* amorphous InGaZnO4, O atom (bonded to 3 Ga; 2.43 Å from the defect) at interstitial H (charge -1; as a hydroxyl; nearest metals In at 2.5 Å, Ga at 2.6 Å, Ga at 2.7 Å, In at 2.8 Å and Ga at 2.9 Å): LAK on r²SCAN geometries (remark: such values missed their lab check; a learned potential made the glass; metals trap two of the electrons, and in HSE06 such forms are almost never as stable as charge +1) NQCC C_Q for ¹⁷O 4.50 MHz